DFT results

According to DFT (LDA), Mo2 S1 Se3 (space group Imm2, no. 44) (+2% biaxial strain in the (010) plane) has a hole mass (harmonic mean over directions) of 0.715 m_e, an energy relative to the unstrained cell of 11.46 meV/atom and a mean in-plane stress, positive in tension of 4.649 GPa.
At the GLLB-SC level, CuPt-ordered InGaP2 (space group R3m) (+1.5% uniaxial strain along [0001]) shows a hole mass (harmonic mean over directions) of 0.216 m_e.
According to DFT-PBE, CdZnSi2O6 (space group C2/c) (remark: doubtful) has a hole mass (harmonic mean over directions) of 2.511 m_e.
At the DFT (LDA) level, Ge1 O8 Si3 (space group Cmmm, no. 65) (+1.6% biaxial strain in the (001) plane) shows a hole mass (harmonic mean over directions) of 1.276 m_e, an energy relative to the unstrained cell of 6.211 meV/atom and a mean in-plane stress, positive in tension of 7.435 GPa.
According to revTPSS, Hf2 O8 Ti1 Zr1 (space group I4̄2m, no. 121) has a hole mass (harmonic mean over directions) of 1.536 m_e.
According to r²SCAN+rVV10, Al5 As3 Ga1 P3 (space group P3m1, no. 156) has a hole mass (harmonic mean over directions) of 0.321 m_e.
At the PBE+D3(BJ) level, S1 Se1 Sn1 (space group P1, no. 1) shows a hole mass (harmonic mean over directions) of 0.648 m_e.
At the PBE+D3(BJ) level, Al2 As1 In1 P2 (space group P3m1, no. 156) shows a hole mass (harmonic mean over directions) of 0.220 m_e.
According to DFT-PBE, Ca1 O6 Sr1 Ti2 (space group P4/mmm, no. 123) (remark: doubtful) has a hole mass (harmonic mean over directions) of 1.135 m_e.
According to DFT (LDA), CrWMo2O12 (space group Imm2) (remark: doubtful) has a hole mass (harmonic mean over directions) of 0.722 m_e.
According to DFT-r2SCAN, B4PN3 (space group P-43m) has a hole mass (harmonic mean over directions) of 0.404 m_e.
According to r²SCAN+rVV10, Ga1 Lu1 N3 Y1 (space group Imm2, no. 44) has a hole mass (harmonic mean over directions) of 0.455 m_e.